DFT results

DFT-HSE06 gives an O vacancy with added H near the interface of SiO2 on Si(001) (model 2) (0.8 Å on the silicon side of interface no. 1) (remark: one site in one model; not checked against measurements) an energy gained on binding H from an interstitial site 7.0 Å deep in the Si (positive if bound), with EF at the Si valence-band maximum of 0.70 eV.